Computed values

| compound | symmetry | method | bulk modulus [GPa] |
|---|---|---|---|
| Li₂CuSb | F-43m | DFT-r2SCAN | 57 |
| PbMnO(BO₃) | Pnma | r2SCAN+U | 65 |
| LaPtAu | C2/m | DFT-r2SCAN | 102 |
| Sc₆Ru₅Zn | Immm | DFT-r2SCAN | 138 |
| MnRh5Zn4 | P4/mmm | DFT-r2SCAN | 191 |
| C40 TaGe2 | P6422 | DFT-r2SCAN | 163 |
| BaNiSn₃ | I4mm | DFT-r2SCAN | 62 |
| MnRu2Ir5 | I4/mmm | DFT-r2SCAN | 318 |
| ordered Ta₃W₀.₅Mo₀.₅ | I4/mmm | DFT-r2SCAN | 221 |
| FeCo₂ | I4/mmm | DFT-r2SCAN | 200 |
| Gd₆C₃Cl₅ | C2/m | DFT-r2SCAN | 52 |
| C₇H₅MnNO₅ | P2₁/c | r2SCAN+rVV10 | 35 |
| Sr4GaON3 | Pbca | DFT-r2SCAN | 70 |
| Nb₄CoGe | P4/mcc | DFT-r2SCAN | 194 |
| Y₃PtAg₂In₃ | P-62m | DFT-r2SCAN | 87 |
| YZnAl | P-6m2 | DFT-r2SCAN | 76 |